Calculated properties

A Ga atom (neighbours O at 1.86, 1.86 and 1.86 Å; H at 1.54 Å; nearest metal Zn at 3.16 Å; 1.54 Å from the defect) at an O vacancy holding two H (charge 0; as two H on metals; the missing O was bonded to 2 In, 1 Ga and 1 Zn; nearest metals Zn at 2.0 Å, Ga at 2.4 Å, In at 2.5 Å, In at 2.5 Å and Ga at 3.3 Å) in a-InGaZnO4 (low density, 4.75 g/cc) was studied in r2SCAN ΔSCF (remark: not checked against measurements; a learned potential made the glass), where its XPS chemical shift ΔEb of the Ga 2p level relative to its mean in the defect-free film equals -0.24 eV.
Within LAK ΔSCF on r2SCAN geometries, a Ga atom (with a share of the trapped electrons; neighbours O at 1.95, 1.95, 2.04 and 2.05 Å; nearest metal Ga at 2.42 Å; 2.61 Å from the defect) at interstitial H (charge -1; as a hydroxyl; nearest metals Ga at 2.6 Å, Ga at 2.6 Å, Ga at 2.8 Å, Ga at 2.9 Å and Ga at 3.1 Å) in amorphous Ga2O3 (remark: not checked against measurements; a learned potential made the glass; metals trap two of the electrons, and in HSE06 such forms are almost never as stable as charge +1; includes a lasting rearrangement of the glass; without the cell's charged background, about 0.2 eV higher per unit of positive charge) is found to have a XPS chemical shift ΔEb of the Ga 2p level relative to its mean in the defect-free film of -0.73 eV.